First-principles data

O vacancy with 2 La substituting for 2 neighboring Hf near the a-HfO2/a-InGaZn4O7 interface, 0.2 Å into the a-HfO2 from interface 1 | HISS (remark: one site in one model; the defect moves or rebonds away from this site; a lower structure may be missing; a hybrid's energy for a metal is a doubtful reference; not checked against measurements) | passivation reaction energy (negative if exothermic) exchanging atoms with double hcp La and hcp Hf (Fermi level at mid-gap of amorphous InGaZn4O7) 5.29 eV
O vacancy with 2 La substituting for 2 neighboring Hf near the a-HfO2/a-In3GaZn2O8 interface, 0.1 Å into the a-HfO2 from interface 1 | HISS (remark: one site in one model; a lower structure may be missing; a hybrid's energy for a metal is a doubtful reference; not checked against measurements) | passivation reaction energy (negative if exothermic) exchanging atoms with double hcp La and hcp Hf (Fermi level at mid-gap of amorphous In3GaZn2O8) 5.92 eV